DFT results

Ta2Ga3Ag3 (P-4m2) was studied in DFT-PBE (remark: doubtful: the cell and its end members may not have kept one structure), where its energy of mixing from TaGa3 and TaAg3 in the I4/mmm structure equals 122.7 meV/atom.
TaGa<sub>2</sub>Ag (Fmmm, no. 69) was studied in DFT (LDA) (remark: doubtful: it includes the strain energy of another functional's geometry), where its energy of mixing from TaGa3 and TaAg3 in the I4/mmm structure equals 226.8 meV/atom.